Simulation summary

Calculations on a B-for-C substitution (BC) (site 2 of 2) in Si$_{2}$CGe (space group No. 160) (1 in every 8 substituted) with PET-MAD-S 1.6 (machine-learned potential) yield a substitution energy E$_{sub}$ of -0.53 eV.